Compound, Symmetry, System, experimental value, Theory, Remark, Result
TiMoSe4, "P-6m2, No. 187", "As_Se defect (next to 3 Mo), 6.25% As substitution", -, DFT (LDA), -, density of states within about 0.4 eV of the Fermi level 0.444 states/eV per atom
PdCd3, "Pm-3m, No. 221", "Co_Pd defect, 1 in every 8 substituted", -, DFT (PBEsol), -, lattice constant a 4.159 Å; mean distance from the doped site to its 12 nearest neighbours 2.905 Å; change in volume per atom -0.618 %
AuMn, Pm-3m, "neutral Mn-on-Au antisite, 32-atom cell", -, DFT (PBE), -, density of states within about 0.4 eV of the Fermi level 0.677 states/eV per atom; spin polarisation near the Fermi level -10.63 %; net spin moment of the cell 3.637 μB; largest spin moment on one atom 3.726 μB
LaMn2Li3, P6/mmm, "Lu substituting for La, 1 in 6", -, DFT (PBEsol), -, lattice constant a 5.155 Å; lattice constant c 4.838 Å; mean distance from the doped site to its 6 nearest neighbours 2.922 Å; change in volume per atom -1.546 %
ZrTi3Si8, "Amm2, No. 38", "neutral Va_Si defect (next to 4 Si, 3 Ti and 1 Zr), calculated in a cell of 36 atoms", -, DFT (r2SCAN), -, mean outward shift of the defect site's first shell of neighbours 0.001 Å; largest shift of a host atom 0.132 Å
rock-salt NbC, Fm-3m, "(001) surface, 11.2 Å film", -, DFT (PBE), -, mean distance to the nearest neighbour 2.182 Å; distance between the film's outermost nuclei 9.066 Å; shortest distance between two atoms 2.099 Å
FeCo2, "P-6m2, No. 187", "(11-20) facet, slab thickness = 3.7 Å", -, DFT (r2SCAN), -, density of states within about 0.2 eV of the Fermi level 0.702 states/eV per atom; spin polarisation near the Fermi level -67.51 %; largest spin moment on one atom 3.083 μB
MgZnAl4O8, F-43m, "neutral H interstitial, 28-atom cell", -, DFT (PBE), doubtful, calculated widest gap near the Fermi level 1.301 eV
NiCu, "P-6m2, No. 187", "(11-20) facet, slab thickness = 6.2 Å", -, DFT (r2SCAN), -, density of states within about 0.2 eV of the Fermi level 0.818 states/eV per atom; spin polarisation near the Fermi level -59.64 %; largest spin moment on one atom 0.803 μB
LaCuOTe, "P4/nmm, No. 129", "(100) facet, slab thickness = 6.2 Å", -, DFT (PBEsol), -, electron affinity 2.2 eV
CoAgAl2, "P4/mmm, No. 123", "(110) facet, slab thickness = 4.0 Å", -, DFT (PBEsol), -, work function 4.6 eV
FeRu, P4/mmm, "(110) surface, 9.1 Å film", -, RPBE, doubtful: it includes the strain energy of another functional's geometry, surface energy 2.7 J/m²
Sr2HfSnO6, "I4/m, No. 87", "(100) facet, slab thickness = 11.5 Å", -, DFT (r2SCAN), -, calculated band gap 3.3 eV
Fe3NiI4Br4, -, two-dimensional (2D) nanosheet, -, DFT (LDA), doubtful, work function 5.2 eV
ZrO2, "Pca2_1, No. 29", "(100) facet, slab thickness = 5.3 Å", "ZrO2 (amorphous): mean surface energy 0.5 J/m² (surface in air, drop solution calorimetry)", DFT (LDA), -, surface energy 1.6 J/m²
beta1-NiZn, -, "(110) facet, slab thickness = 7.5 Å", -, DFT (r2SCAN), -, calculated band gap 0.0 eV